Simulation summary

When Na2Be2Si3O9 (Pnma) is calculated with HSE06, the calculated bandgap is 6.42 eV.
When Mg3Sr2H10 (No. 12) is calculated with HSE06, the calculated bandgap is 3.87 eV.